First-principles data

Compound & Case & Theory & Remark & C_Q(⁶⁷Zn) [MHz] \\
\hline
amorphous InGaZnO4 of low density (4.75 g/cm³) & Zn atom (bonded to 4 O; 3.47 Å from the defect) at an O vacancy holding two H (charge 0; as two H on metals; the missing O was bonded to 2 In, 1 Ga and 1 Zn; nearest metals Zn at 2.0 Å, Ga at 2.4 Å, In at 2.5 Å, In at 2.5 Å and Ga at 3.3 Å) & HSE06 on r2SCAN geometries & such values missed their lab check; a learned potential made the glass & -18.5 \\